{"formula": "hydroxylated m-HfO2(-111) slab with 2.3 singly coordinated and 2.3 bridge-bonded OH groups per nm² of surface", "case": "surface Hf atom (bonded to 5 O, and to O of the adsorbate; 1.5 Å below the adsorbate-free surface's top heavy atom) beside intact adsorbed MeCHO, adsorbed at a surface density of 0.76 × 10¹⁴ per cm²", "xc": "r2SCAN ΔSCF on r2SCAN+rVV10 geometries", "remark": "its lab check passed, but had no case like this; a bond of the surface opens; less sure for a transition metal in a compound", "Hf 4f7/2 CLS relative to the substrate component [eV]": -0.11, "initial-state component of the Hf 4f7/2 binding energy shift with respect to the substrate line [eV]": -0.33, "final-state (screening) contribution to the Hf 4f7/2 binding energy shift from the substrate line [eV]": 0.22}